Relaxed structures from a DFT study of W at the coincidence interface of Ir(111) with N-terminated WC-type TaN(0001)

They can include metastable forms and reference structures, such as a clean host or a free molecule. Learned potentials proposed many of the starting structures, and made any amorphous part.

A periodic cell (Ir93N52Ta39W), relaxed in r2SCAN with the first 42 atoms held:
185
Lattice="10.8748 0 0 -5.4374 9.4178 0 -0.4424 0.3898 22.8331" pbc="T T T"
Ta 2.518 2.429 19.241
Ta 5.437 3.144 19.211
Ta 8.373 3.817 19.227
Ta 0.431 4.548 19.25
Ta 3.359 5.335 19.235
Ta 6.307 6.026 19.199
Ta -1.634 6.714 19.235
Ta -3.7 8.926 19.242
Ta 7.546 0.942 19.285
Ta -0.363 1.655 19.287
Ta 1.271 7.481 19.29
Ta 4.24 8.224 19.278
Ta -0.823 9.672 19.267
N 5.052 4.891 20.339
N -2.933 5.482 20.339
N 4.171 2.059 20.404
N 7.041 2.669 20.366
N -0.926 3.288 20.415
N 2.119 4.188 20.413
N -0.013 6.172 20.416
N 3.01 7.044 20.401
N 6.004 7.678 20.366
N -2.02 8.349 20.378
N 9.274 0.473 20.512
N 1.413 1.151 20.454
N 0.789 9.212 20.477
Ir 5.238 0.463 22.201
Ir -0.283 5.341 22.249
Ir -0.427 0.524 22.306
Ir 2.227 0.54 22.324
Ir 7.886 0.484 22.339
Ir 3.841 2.701 22.312
Ir 6.597 2.845 22.31
Ir -1.568 2.986 22.341
Ir 2.414 5.045 22.276
Ir 5.122 5.132 22.324
Ir -3.023 5.276 22.327
Ir 3.671 7.456 22.255
Ir -4.503 7.576 22.338
Ir -1.763 7.695 22.265
Ir 1.035 7.58 22.386
Ir 1.052 2.857 22.463
Ir -1.248 8.751 1.635
Ir 2.858 1.65 1.706
Ir 0.114 1.693 1.714
Ir 5.599 1.655 1.655
Ir 8.311 1.706 1.676
Ir 1.483 4.047 1.701
Ir 4.218 3.989 1.663
Ir 6.933 4.036 1.65
Ir -1.23 4.086 1.681
Ir 2.834 6.346 1.664
Ir -2.613 6.412 1.659
Ir 0.102 6.412 1.675
Ir 5.531 6.361 1.658
Ir -4.003 8.734 1.688
Ir 1.497 8.747 1.676
Ir 4.197 8.727 1.677
Ir 1.483 0.891 3.904
Ir 4.212 0.879 3.87
Ir 6.922 0.887 3.881
Ir 9.627 0.896 3.9
Ir 2.851 3.225 3.878
Ir 5.566 3.233 3.879
Ir 0.117 3.261 3.903
Ir 8.271 3.252 3.882
Ir -1.251 5.612 3.895
Ir 1.488 5.588 3.898
Ir 4.197 5.581 3.881
Ir 6.907 5.598 3.873
Ir 2.847 7.949 3.871
Ir 5.545 7.944 3.885
Ir -2.594 7.955 3.872
Ir 0.133 7.963 3.902
Ir 0.119 0.107 6.09
Ir 2.843 0.109 6.102
Ir -1.25 2.468 6.113
Ir 1.473 2.457 6.113
Ir 4.2 2.451 6.117
Ir 6.915 2.459 6.12
Ir -2.613 4.82 6.111
Ir 0.116 4.819 6.112
Ir 2.828 4.802 6.114
Ir 5.554 4.796 6.107
Ir -3.957 7.168 6.092
Ir -1.243 7.177 6.091
Ir 1.482 7.165 6.1
Ir 4.202 7.159 6.087
Ir 0.129 9.518 6.114
Ir 2.837 9.51 6.112
Ir 8.234 1.65 8.339
Ir 0.068 1.678 8.306
Ir 2.834 1.689 8.336
Ir 4.204 3.99 8.311
Ir 6.885 4.019 8.342
Ir -1.313 4.065 8.331
Ir 2.824 6.314 8.323
Ir 5.572 6.343 8.315
Ir -2.565 6.433 8.329
Ir 0.138 6.414 8.291
Ir 4.204 8.696 8.297
Ir -3.954 8.758 8.296
Ir -1.204 8.771 8.321
Ir 5.571 1.66 8.358
Ir 1.41 4.057 8.366
Ir 1.474 8.682 8.353
Ir -1.067 5.864 10.446
Ir 2.932 7.779 10.419
Ir -2.53 8.067 10.439
Ir 9.576 0.795 10.474
Ir 1.413 0.929 10.455
Ir 4.218 1.015 10.512
Ir 8.016 3.113 10.53
Ir 2.682 3.242 10.454
Ir -0.114 3.275 10.454
Ir 4.335 5.404 10.481
Ir 7.073 5.641 10.537
Ir 5.619 7.914 10.453
Ir 6.891 0.643 10.557
W 1.54 5.544 10.845
N 0.093 6.204 12.214
N 4.237 1.93 12.287
N 7.147 2.691 12.282
N 2.124 4.169 12.305
N 5.027 4.823 12.278
N -2.908 5.54 12.326
N 2.876 7.073 12.322
N 0.897 9.209 12.293
N 9.312 0.511 12.419
N 1.293 1.167 12.415
N -0.694 3.35 12.384
N 5.842 7.796 12.414
N -2.098 8.381 12.358
Ta -0.808 9.642 13.447
Ta 7.556 0.982 13.48
Ta -0.358 1.714 13.541
Ta 2.578 2.424 13.498
Ta 5.463 3.148 13.452
Ta 8.42 3.849 13.467
Ta 3.377 5.34 13.499
Ta 6.286 6.032 13.459
Ta -1.623 6.722 13.487
Ta 1.244 7.509 13.507
Ta 4.16 8.201 13.523
Ta -3.704 8.916 13.528
Ta 0.473 4.593 13.556
N 5.052 4.837 14.947
N -2.887 5.536 14.949
N 9.222 0.48 15.005
N 1.306 1.208 14.999
N 4.207 1.929 14.952
N 7.141 2.648 14.953
N -0.795 3.369 15.001
N 2.143 4.11 14.979
N 0.029 6.274 14.972
N 2.944 7.013 14.986
N 5.883 7.72 14.986
N -2.054 8.432 14.976
N 0.854 9.18 14.967
Ta 5.466 3.134 16.343
Ta 6.305 6.031 16.348
Ta 7.555 0.959 16.384
Ta -0.384 1.68 16.403
Ta 2.544 2.412 16.375
Ta 8.396 3.848 16.36
Ta 0.449 4.582 16.388
Ta 3.373 5.315 16.368
Ta -1.64 6.752 16.362
Ta 1.28 7.485 16.385
Ta 4.21 8.208 16.39
Ta -3.727 8.928 16.379
Ta -0.806 9.656 16.366
N 5.04 4.83 17.734
N -2.896 5.537 17.737
N 9.236 0.47 17.813
N 1.294 1.201 17.781
N 4.21 1.931 17.762
N 7.132 2.63 17.757
N -0.813 3.357 17.776
N 2.111 4.107 17.768
N 0.03 6.272 17.784
N 2.942 7.007 17.783
N 5.891 7.723 17.76
N -2.045 8.45 17.762
N 0.861 9.172 17.806

A periodic cell (Ir93N52Ta39W), relaxed in r2SCAN with the first 42 atoms held:
185
Lattice="10.8748 0 0 -5.4374 9.4178 0 -0.4424 0.3898 22.8331" pbc="T T T"
Ta 2.518 2.429 19.241
Ta 5.437 3.144 19.211
Ta 8.373 3.817 19.227
Ta 0.431 4.548 19.25
Ta 3.359 5.335 19.235
Ta 6.307 6.026 19.199
Ta -1.634 6.714 19.235
Ta -3.7 8.926 19.242
Ta 7.546 0.942 19.285
Ta -0.363 1.655 19.287
Ta 1.271 7.481 19.29
Ta 4.24 8.224 19.278
Ta -0.823 9.672 19.267
N 5.052 4.891 20.339
N -2.933 5.482 20.339
N 4.171 2.059 20.404
N 7.041 2.669 20.366
N -0.926 3.288 20.415
N 2.119 4.188 20.413
N -0.013 6.172 20.416
N 3.01 7.044 20.401
N 6.004 7.678 20.366
N -2.02 8.349 20.378
N 9.274 0.473 20.512
N 1.413 1.151 20.454
N 0.789 9.212 20.477
Ir 5.238 0.463 22.201
Ir -0.283 5.341 22.249
Ir -0.427 0.524 22.306
Ir 2.227 0.54 22.324
Ir 7.886 0.484 22.339
Ir 3.841 2.701 22.312
Ir 6.597 2.845 22.31
Ir -1.568 2.986 22.341
Ir 2.414 5.045 22.276
Ir 5.122 5.132 22.324
Ir -3.023 5.276 22.327
Ir 3.671 7.456 22.255
Ir -4.503 7.576 22.338
Ir -1.763 7.695 22.265
Ir 1.035 7.58 22.386
Ir 1.052 2.857 22.463
Ir -1.245 8.752 1.646
Ir 0.121 1.695 1.726
Ir 2.864 1.652 1.708
Ir 5.603 1.658 1.655
Ir 8.314 1.708 1.674
Ir 4.223 3.993 1.665
Ir 6.936 4.04 1.652
Ir -1.227 4.092 1.68
Ir 1.488 4.053 1.695
Ir -2.609 6.415 1.663
Ir 0.107 6.416 1.679
Ir 2.838 6.35 1.664
Ir 5.536 6.363 1.663
Ir -3.998 8.732 1.687
Ir 4.199 8.73 1.679
Ir 1.5 8.75 1.68
Ir 1.484 0.902 3.905
Ir 4.221 0.889 3.877
Ir 6.928 0.894 3.886
Ir 9.638 0.903 3.891
Ir 2.859 3.233 3.877
Ir 5.574 3.241 3.882
Ir 0.128 3.269 3.888
Ir 8.28 3.255 3.882
Ir -1.244 5.618 3.898
Ir 1.498 5.597 3.906
Ir 4.202 5.588 3.885
Ir 6.915 5.603 3.88
Ir 5.547 7.948 3.895
Ir -2.586 7.964 3.891
Ir 0.139 7.967 3.911
Ir 2.849 7.958 3.883
Ir 0.13 0.113 6.096
Ir 2.849 0.118 6.088
Ir 5.578 0.107 6.122
Ir 8.292 0.11 6.104
Ir -1.236 2.471 6.114
Ir 1.49 2.469 6.122
Ir 4.216 2.463 6.121
Ir 6.925 2.469 6.128
Ir -2.596 4.823 6.113
Ir 0.129 4.816 6.092
Ir 2.837 4.815 6.117
Ir 5.562 4.809 6.115
Ir -3.945 7.173 6.106
Ir -1.23 7.178 6.11
Ir 1.487 7.172 6.129
Ir 4.201 7.165 6.101
Ir 0.095 1.68 8.307
Ir 2.856 1.691 8.33
Ir 5.57 1.704 8.339
Ir 8.255 1.671 8.342
Ir 1.444 4.041 8.348
Ir 6.893 4.034 8.341
Ir -1.278 4.071 8.335
Ir 2.847 6.321 8.341
Ir -2.574 6.419 8.316
Ir 5.571 6.357 8.33
Ir 4.213 8.705 8.305
Ir -3.934 8.763 8.295
Ir -1.161 8.76 8.347
Ir 4.181 3.998 8.356
Ir 0.153 6.384 8.353
Ir 1.496 8.674 8.404
Ir -2.525 8.063 10.437
Ir 6.989 0.813 10.509
Ir 9.626 0.826 10.475
Ir 1.458 0.943 10.455
Ir 4.237 0.972 10.51
Ir -0.055 3.243 10.468
Ir 8.119 3.239 10.538
Ir 2.663 3.341 10.523
Ir 4.359 5.449 10.515
Ir -1.141 5.723 10.49
Ir 7.029 5.663 10.531
Ir 2.92 7.783 10.457
Ir 5.63 7.944 10.463
W 0.185 8.017 10.655
N 7.149 2.641 12.241
N -0.004 6.364 12.18
N 4.231 1.925 12.284
N 2.138 4.073 12.3
N 5.008 4.802 12.289
N -2.955 5.547 12.337
N 2.914 7.075 12.342
N 0.842 9.137 12.286
N 9.297 0.509 12.415
N 1.299 1.138 12.423
N -0.679 3.317 12.371
N 5.854 7.787 12.42
N -2.171 8.378 12.39
Ta 5.481 3.114 13.445
Ta 3.358 5.326 13.444
Ta 7.544 0.964 13.498
Ta 2.567 2.41 13.47
Ta 8.419 3.834 13.463
Ta 0.464 4.63 13.452
Ta 6.259 6.01 13.465
Ta -1.645 6.716 13.501
Ta 1.263 7.483 13.514
Ta 4.165 8.207 13.52
Ta -0.831 9.631 13.481
Ta -0.382 1.699 13.55
Ta -3.738 8.914 13.563
N 7.142 2.633 14.942
N 2.118 4.111 14.944
N 5.041 4.823 14.942
N 9.205 0.48 15.007
N 1.286 1.204 15.008
N 4.207 1.92 14.953
N -0.81 3.369 14.98
N -2.901 5.52 14.954
N 0.023 6.264 14.957
N 2.935 7.008 14.983
N 5.865 7.71 14.996
N -2.061 8.432 14.987
N 0.848 9.17 14.972
Ta 5.458 3.128 16.34
Ta 7.549 0.954 16.387
Ta -0.393 1.681 16.402
Ta 2.533 2.412 16.367
Ta 8.39 3.844 16.357
Ta 0.441 4.577 16.359
Ta 3.363 5.308 16.352
Ta 6.295 6.022 16.35
Ta -1.646 6.745 16.365
Ta 1.274 7.478 16.387
Ta 4.2 8.202 16.392
Ta -3.737 8.925 16.39
Ta -0.812 9.651 16.374
N 5.03 4.826 17.73
N -2.901 5.533 17.738
N 9.233 0.467 17.814
N 1.291 1.202 17.781
N 4.203 1.931 17.762
N 7.127 2.629 17.756
N -0.814 3.36 17.771
N 2.102 4.107 17.756
N 0.026 6.263 17.778
N 2.939 7 17.78
N 5.884 7.718 17.763
N -2.049 8.446 17.767
N 0.857 9.169 17.81

A periodic cell (Ir92N52Ta39W), relaxed in r2SCAN with the first 42 atoms held:
184
Lattice="10.8748 0 0 -5.4374 9.4178 0 -0.4424 0.3898 22.8331" pbc="T T T"
Ta 2.518 2.429 19.241
Ta 5.437 3.144 19.211
Ta 8.373 3.817 19.227
Ta 0.431 4.548 19.25
Ta 3.359 5.335 19.235
Ta 6.307 6.026 19.199
Ta -1.634 6.714 19.235
Ta -3.7 8.926 19.242
Ta 7.546 0.942 19.285
Ta -0.363 1.655 19.287
Ta 1.271 7.481 19.29
Ta 4.24 8.224 19.278
Ta -0.823 9.672 19.267
N 5.052 4.891 20.339
N -2.933 5.482 20.339
N 4.171 2.059 20.404
N 7.041 2.669 20.366
N -0.926 3.288 20.415
N 2.119 4.188 20.413
N -0.013 6.172 20.416
N 3.01 7.044 20.401
N 6.004 7.678 20.366
N -2.02 8.349 20.378
N 9.274 0.473 20.512
N 1.413 1.151 20.454
N 0.789 9.212 20.477
Ir 5.238 0.463 22.201
Ir -0.283 5.341 22.249
Ir -0.427 0.524 22.306
Ir 2.227 0.54 22.324
Ir 7.886 0.484 22.339
Ir 3.841 2.701 22.312
Ir 6.597 2.845 22.31
Ir -1.568 2.986 22.341
Ir 2.414 5.045 22.276
Ir 5.122 5.132 22.324
Ir -3.023 5.276 22.327
Ir 3.671 7.456 22.255
Ir -4.503 7.576 22.338
Ir -1.763 7.695 22.265
Ir 1.035 7.58 22.386
Ir 1.052 2.857 22.463
Ir -1.249 8.758 1.644
Ir 0.116 1.701 1.721
Ir 2.857 1.662 1.726
Ir 5.599 1.66 1.655
Ir 8.314 1.712 1.678
Ir 4.218 3.998 1.665
Ir 6.934 4.043 1.653
Ir -1.228 4.094 1.684
Ir 1.484 4.055 1.7
Ir -2.612 6.419 1.664
Ir 0.103 6.42 1.675
Ir 2.836 6.355 1.669
Ir 5.536 6.369 1.663
Ir -4.002 8.74 1.692
Ir 4.199 8.736 1.685
Ir 1.499 8.753 1.678
Ir 1.481 0.909 3.923
Ir 4.219 0.892 3.877
Ir 6.927 0.901 3.881
Ir 9.629 0.911 3.908
Ir 2.854 3.242 3.883
Ir 5.569 3.247 3.88
Ir 0.118 3.278 3.906
Ir 8.275 3.266 3.886
Ir -1.245 5.628 3.901
Ir 1.491 5.606 3.907
Ir 4.2 5.596 3.885
Ir 6.912 5.608 3.885
Ir -2.588 7.97 3.888
Ir 0.14 7.972 3.909
Ir 2.848 7.961 3.883
Ir 5.548 7.955 3.9
Ir 0.137 0.132 6.091
Ir 2.852 0.127 6.109
Ir 5.563 0.125 6.102
Ir 8.278 0.106 6.118
Ir -1.245 2.486 6.126
Ir 1.474 2.488 6.133
Ir 4.205 2.477 6.124
Ir 6.918 2.475 6.125
Ir -2.603 4.836 6.123
Ir 0.127 4.847 6.124
Ir 2.836 4.819 6.106
Ir 5.555 4.818 6.121
Ir -3.949 7.187 6.104
Ir -1.227 7.194 6.112
Ir 1.494 7.182 6.137
Ir 4.204 7.173 6.102
Ir 0.07 1.706 8.33
Ir 2.834 1.716 8.335
Ir 5.582 1.679 8.348
Ir 8.242 1.679 8.334
Ir 4.167 4.021 8.34
Ir 6.895 4.039 8.344
Ir 0.142 6.414 8.334
Ir 5.578 6.359 8.322
Ir -2.548 6.461 8.339
Ir 4.206 8.713 8.293
Ir -3.944 8.775 8.308
Ir -1.186 8.8 8.33
Ir -1.284 4.101 8.374
Ir 1.442 4.071 8.356
Ir 1.484 8.686 8.41
Ir 2.832 6.374 8.471
Ir 5.596 7.93 10.449
Ir -2.49 8.1 10.445
Ir 9.569 0.795 10.454
Ir 1.42 0.951 10.458
Ir 4.198 1.093 10.499
Ir 8.039 3.147 10.532
Ir -0.077 3.308 10.507
Ir 2.66 3.329 10.518
Ir 4.418 5.408 10.512
Ir 7.109 5.664 10.53
Ir -1.013 5.895 10.518
W 2.977 7.849 10.522
Ir 6.884 0.713 10.583
N 0.002 6.252 12.232
N 4.25 1.912 12.3
N 7.141 2.668 12.274
N 2.154 4.05 12.304
N 5.018 4.793 12.303
N -2.946 5.537 12.34
N 2.935 7.047 12.287
N 0.911 9.184 12.272
N 9.293 0.464 12.414
N 1.296 1.151 12.421
N -0.719 3.296 12.374
N 5.832 7.774 12.416
N -2.119 8.4 12.366
Ta 0.468 4.595 13.442
Ta 1.244 7.479 13.445
Ta -0.794 9.629 13.447
Ta 7.554 0.965 13.488
Ta 2.572 2.397 13.48
Ta 5.476 3.126 13.468
Ta 8.409 3.831 13.476
Ta 3.359 5.319 13.462
Ta 6.265 6.011 13.468
Ta -1.635 6.711 13.462
Ta -3.733 8.905 13.532
Ta -0.385 1.674 13.553
Ta 4.174 8.199 13.563
N 2.124 4.102 14.949
N 5.044 4.824 14.949
N 0.024 6.255 14.944
N 9.214 0.472 15.013
N 1.291 1.194 15.004
N 4.213 1.916 14.954
N 7.139 2.636 14.957
N -0.81 3.357 14.985
N -2.896 5.519 14.954
N 2.932 6.989 14.97
N 5.876 7.712 14.993
N -2.059 8.427 14.973
N 0.849 9.16 14.956
Ta 5.46 3.124 16.346
Ta 7.55 0.947 16.387
Ta -0.389 1.675 16.404
Ta 2.538 2.405 16.368
Ta 8.393 3.841 16.36
Ta 0.442 4.572 16.357
Ta 3.363 5.304 16.354
Ta 6.299 6.021 16.352
Ta -1.643 6.742 16.354
Ta 1.273 7.472 16.367
Ta 4.201 8.196 16.397
Ta -3.731 8.92 16.382
Ta -0.81 9.645 16.363
N 5.032 4.825 17.732
N -2.898 5.533 17.737
N 9.233 0.465 17.816
N 1.294 1.196 17.781
N 4.205 1.925 17.761
N 7.13 2.623 17.759
N -0.812 3.356 17.772
N 2.102 4.103 17.756
N 0.028 6.261 17.772
N 2.933 6.997 17.779
N 5.888 7.717 17.763
N -2.047 8.443 17.761
N 0.858 9.163 17.803

A periodic cell (Ir92N52Ta39W), relaxed in r2SCAN with the first 42 atoms held:
184
Lattice="10.8748 0 0 -5.4374 9.4178 0 -0.4424 0.3898 22.8331" pbc="T T T"
Ta 2.518 2.429 19.241
Ta 5.437 3.144 19.211
Ta 8.373 3.817 19.227
Ta 0.431 4.548 19.25
Ta 3.359 5.335 19.235
Ta 6.307 6.026 19.199
Ta -1.634 6.714 19.235
Ta -3.7 8.926 19.242
Ta 7.546 0.942 19.285
Ta -0.363 1.655 19.287
Ta 1.271 7.481 19.29
Ta 4.24 8.224 19.278
Ta -0.823 9.672 19.267
N 5.052 4.891 20.339
N -2.933 5.482 20.339
N 4.171 2.059 20.404
N 7.041 2.669 20.366
N -0.926 3.288 20.415
N 2.119 4.188 20.413
N -0.013 6.172 20.416
N 3.01 7.044 20.401
N 6.004 7.678 20.366
N -2.02 8.349 20.378
N 9.274 0.473 20.512
N 1.413 1.151 20.454
N 0.789 9.212 20.477
Ir 5.238 0.463 22.201
Ir -0.283 5.341 22.249
Ir -0.427 0.524 22.306
Ir 2.227 0.54 22.324
Ir 7.886 0.484 22.339
Ir 3.841 2.701 22.312
Ir 6.597 2.845 22.31
Ir -1.568 2.986 22.341
Ir 2.414 5.045 22.276
Ir 5.122 5.132 22.324
Ir -3.023 5.276 22.327
Ir 3.671 7.456 22.255
Ir -4.503 7.576 22.338
Ir -1.763 7.695 22.265
Ir 1.035 7.58 22.386
Ir 1.052 2.857 22.463
Ir -1.245 8.752 1.643
Ir 0.12 1.694 1.721
Ir 2.862 1.652 1.71
Ir 5.604 1.656 1.656
Ir 8.316 1.706 1.676
Ir 1.487 4.048 1.702
Ir 4.221 3.994 1.665
Ir 6.937 4.04 1.652
Ir -1.225 4.088 1.685
Ir 2.839 6.348 1.667
Ir -2.607 6.414 1.663
Ir 0.107 6.413 1.675
Ir 5.543 6.364 1.675
Ir -3.997 8.734 1.688
Ir 1.502 8.749 1.679
Ir 4.203 8.73 1.685
Ir 1.49 0.901 3.918
Ir 4.221 0.885 3.877
Ir 6.93 0.891 3.884
Ir 9.633 0.904 3.908
Ir 2.859 3.23 3.88
Ir 5.574 3.237 3.88
Ir 0.123 3.267 3.911
Ir 8.28 3.254 3.886
Ir -1.239 5.616 3.902
Ir 1.494 5.593 3.905
Ir 4.2 5.585 3.887
Ir 6.917 5.599 3.881
Ir 5.552 7.949 3.9
Ir -2.582 7.963 3.887
Ir 0.143 7.964 3.909
Ir 2.852 7.953 3.875
Ir 2.856 0.114 6.109
Ir -1.24 2.475 6.123
Ir 1.48 2.471 6.129
Ir 4.212 2.464 6.122
Ir 6.928 2.467 6.127
Ir -2.609 4.829 6.104
Ir 0.12 4.823 6.133
Ir 2.848 4.817 6.107
Ir 5.567 4.804 6.119
Ir -3.941 7.174 6.102
Ir -1.226 7.174 6.112
Ir 1.49 7.164 6.117
Ir 4.212 7.161 6.106
Ir -5.309 9.515 6.08
Ir 0.142 9.52 6.127
Ir 2.849 9.514 6.119
Ir 8.239 1.648 8.334
Ir 0.076 1.716 8.327
Ir 2.852 1.699 8.331
Ir 4.189 4 8.347
Ir 6.913 4.033 8.33
Ir 2.848 6.333 8.344
Ir 5.59 6.349 8.326
Ir -2.538 6.431 8.34
Ir 0.156 6.394 8.328
Ir 4.226 8.712 8.307
Ir -3.94 8.774 8.3
Ir -1.186 8.771 8.34
Ir 5.583 1.667 8.355
Ir 1.459 4.047 8.363
Ir 1.506 8.657 8.385
Ir -1.247 4.062 8.457
Ir 1.411 0.965 10.444
Ir 9.592 0.844 10.466
Ir 4.214 1.051 10.501
Ir 7.979 3.099 10.524
Ir 2.682 3.303 10.534
Ir 4.406 5.418 10.515
Ir 7.108 5.632 10.524
Ir -0.992 5.86 10.508
Ir 2.964 7.754 10.473
Ir 5.634 7.933 10.45
Ir -2.524 8.091 10.457
Ir 6.878 0.645 10.558
W -0.073 3.243 10.566
N -0.008 6.237 12.239
N 4.234 1.928 12.289
N 7.128 2.694 12.294
N 2.07 4.064 12.279
N 5.007 4.809 12.299
N -2.965 5.532 12.347
N 2.908 7.076 12.318
N 0.888 9.212 12.278
N 9.288 0.521 12.411
N 1.265 1.159 12.422
N -0.77 3.344 12.377
N 5.845 7.787 12.416
N -2.135 8.403 12.366
Ta 3.341 5.321 13.44
Ta 1.226 7.479 13.43
Ta -0.813 9.643 13.448
Ta 7.546 0.982 13.48
Ta 2.56 2.412 13.482
Ta 5.457 3.135 13.468
Ta 8.393 3.844 13.501
Ta 0.461 4.595 13.49
Ta 6.255 6.023 13.473
Ta -1.646 6.715 13.456
Ta 4.17 8.209 13.519
Ta -3.731 8.924 13.541
Ta -0.375 1.699 13.567
N 5.035 4.831 14.947
N 0.022 6.269 14.949
N 9.214 0.477 15.004
N 1.289 1.203 15.008
N 4.206 1.923 14.955
N 7.131 2.641 14.96
N -0.809 3.366 15
N 2.126 4.109 14.954
N -2.902 5.528 14.96
N 2.936 7.001 14.963
N 5.869 7.715 14.991
N -2.061 8.436 14.975
N 0.845 9.169 14.95
Ta 5.455 3.129 16.347
Ta 7.547 0.952 16.384
Ta -0.392 1.68 16.408
Ta 2.535 2.412 16.371
Ta 8.389 3.846 16.367
Ta 0.441 4.58 16.368
Ta 3.362 5.311 16.351
Ta 6.294 6.027 16.352
Ta -1.646 6.749 16.355
Ta 1.273 7.48 16.363
Ta 4.198 8.202 16.387
Ta -3.735 8.925 16.384
Ta -0.813 9.651 16.363
N 5.028 4.829 17.732
N -2.901 5.538 17.738
N 9.231 0.467 17.814
N 1.291 1.2 17.782
N 4.203 1.929 17.762
N 7.126 2.626 17.759
N -0.814 3.36 17.776
N 2.103 4.108 17.759
N 0.027 6.268 17.774
N 2.933 7.002 17.775
N 5.884 7.721 17.762
N -2.049 8.447 17.761
N 0.857 9.166 17.802

A periodic cell (Ir92N52Ta39W), relaxed in r2SCAN with the first 42 atoms held:
184
Lattice="10.8748 0 0 -5.4374 9.4178 0 -0.4424 0.3898 22.8331" pbc="T T T"
Ta 2.518 2.429 19.241
Ta 5.437 3.144 19.211
Ta 8.373 3.817 19.227
Ta 0.431 4.548 19.25
Ta 3.359 5.335 19.235
Ta 6.307 6.026 19.199
Ta -1.634 6.714 19.235
Ta -3.7 8.926 19.242
Ta 7.546 0.942 19.285
Ta -0.363 1.655 19.287
Ta 1.271 7.481 19.29
Ta 4.24 8.224 19.278
Ta -0.823 9.672 19.267
N 5.052 4.891 20.339
N -2.933 5.482 20.339
N 4.171 2.059 20.404
N 7.041 2.669 20.366
N -0.926 3.288 20.415
N 2.119 4.188 20.413
N -0.013 6.172 20.416
N 3.01 7.044 20.401
N 6.004 7.678 20.366
N -2.02 8.349 20.378
N 9.274 0.473 20.512
N 1.413 1.151 20.454
N 0.789 9.212 20.477
Ir 5.238 0.463 22.201
Ir -0.283 5.341 22.249
Ir -0.427 0.524 22.306
Ir 2.227 0.54 22.324
Ir 7.886 0.484 22.339
Ir 3.841 2.701 22.312
Ir 6.597 2.845 22.31
Ir -1.568 2.986 22.341
Ir 2.414 5.045 22.276
Ir 5.122 5.132 22.324
Ir -3.023 5.276 22.327
Ir 3.671 7.456 22.255
Ir -4.503 7.576 22.338
Ir -1.763 7.695 22.265
Ir 1.035 7.58 22.386
Ir 1.052 2.857 22.463
Ir -1.244 8.754 1.641
Ir 0.118 1.693 1.717
Ir 2.86 1.652 1.708
Ir 5.602 1.659 1.67
Ir 8.314 1.707 1.675
Ir 1.486 4.049 1.701
Ir 4.221 3.993 1.664
Ir 6.936 4.04 1.652
Ir -1.226 4.089 1.683
Ir 2.837 6.348 1.665
Ir -2.609 6.415 1.662
Ir 0.106 6.413 1.676
Ir 5.537 6.363 1.665
Ir -3.999 8.734 1.689
Ir 1.502 8.749 1.676
Ir 4.202 8.729 1.683
Ir 1.485 0.9 3.917
Ir 4.221 0.886 3.875
Ir 6.934 0.888 3.883
Ir 9.636 0.904 3.905
Ir 2.854 3.231 3.879
Ir 5.573 3.238 3.88
Ir 0.121 3.267 3.904
Ir 8.279 3.258 3.882
Ir -1.241 5.618 3.901
Ir 1.495 5.591 3.906
Ir 4.202 5.585 3.885
Ir 6.918 5.604 3.882
Ir 2.855 7.948 3.874
Ir 5.552 7.947 3.902
Ir -2.584 7.962 3.885
Ir 0.145 7.963 3.905
Ir 0.135 0.11 6.102
Ir 2.874 0.122 6.08
Ir 5.585 0.106 6.126
Ir -1.242 2.469 6.123
Ir 1.481 2.47 6.129
Ir 4.209 2.463 6.123
Ir 6.926 2.464 6.123
Ir -2.603 4.825 6.125
Ir 0.123 4.829 6.123
Ir 2.84 4.815 6.129
Ir 5.565 4.785 6.089
Ir -3.942 7.174 6.099
Ir -1.225 7.186 6.109
Ir 1.496 7.169 6.119
Ir 4.214 7.155 6.104
Ir 2.839 9.518 6.091
Ir 0.077 1.698 8.318
Ir 2.836 1.698 8.333
Ir 8.245 1.65 8.336
Ir 4.19 4.001 8.341
Ir 6.899 4.032 8.338
Ir -2.523 6.442 8.325
Ir 0.156 6.406 8.331
Ir 5.597 6.371 8.349
Ir 4.23 8.697 8.302
Ir -3.957 8.751 8.316
Ir -1.193 8.791 8.319
Ir 5.584 1.672 8.354
Ir 1.439 4.048 8.364
Ir -1.287 4.083 8.368
Ir 2.843 6.334 8.359
Ir 1.509 8.672 8.367
W 5.639 7.909 10.448
Ir -2.504 8.091 10.448
Ir 9.6 0.789 10.471
Ir 1.406 0.923 10.454
Ir 4.206 1.104 10.503
Ir 7.971 3.085 10.541
Ir -0.115 3.255 10.501
Ir 2.649 3.334 10.533
Ir 4.419 5.402 10.518
Ir 7.149 5.664 10.512
Ir -0.987 5.899 10.525
Ir 3.005 7.752 10.496
Ir 6.865 0.641 10.555
N 0.003 6.266 12.236
N 4.242 1.924 12.301
N 7.136 2.68 12.298
N 2.142 4.058 12.307
N 5.02 4.795 12.304
N -2.946 5.539 12.342
N 2.906 7.063 12.331
N 0.89 9.204 12.279
N 9.289 0.507 12.42
N 1.297 1.156 12.425
N -0.722 3.304 12.382
N 5.84 7.777 12.404
N -2.132 8.407 12.369
Ta 0.458 4.601 13.447
Ta 3.357 5.331 13.449
Ta 1.234 7.488 13.444
Ta -0.808 9.64 13.45
Ta 7.546 0.973 13.484
Ta 2.567 2.405 13.483
Ta 5.47 3.132 13.477
Ta 8.405 3.841 13.48
Ta 6.26 6.015 13.479
Ta -1.649 6.718 13.465
Ta 4.173 8.211 13.539
Ta -0.378 1.684 13.562
Ta -3.734 8.915 13.552
N 0.02 6.26 14.945
N 9.213 0.473 15.012
N 1.291 1.198 15.009
N 4.209 1.921 14.958
N 7.136 2.64 14.962
N -0.811 3.363 14.989
N 2.12 4.11 14.95
N 5.042 4.833 14.95
N -2.902 5.524 14.955
N 2.936 7.001 14.971
N 5.869 7.716 14.997
N -2.065 8.435 14.976
N 0.844 9.167 14.956
Ta 5.458 3.128 16.349
Ta 7.548 0.951 16.386
Ta -0.391 1.678 16.407
Ta 2.536 2.411 16.371
Ta 8.391 3.844 16.362
Ta 0.441 4.577 16.358
Ta 3.362 5.309 16.354
Ta 6.296 6.026 16.354
Ta -1.645 6.746 16.356
Ta 1.272 7.477 16.366
Ta 4.198 8.201 16.395
Ta -3.734 8.924 16.387
Ta -0.812 9.649 16.365
N 5.029 4.828 17.733
N -2.899 5.536 17.738
N 9.231 0.467 17.815
N 1.291 1.2 17.782
N 4.203 1.928 17.763
N 7.128 2.626 17.759
N -0.813 3.359 17.773
N 2.102 4.106 17.756
N 0.027 6.265 17.772
N 2.933 7 17.778
N 5.885 7.72 17.764
N -2.047 8.445 17.763
N 0.857 9.165 17.803
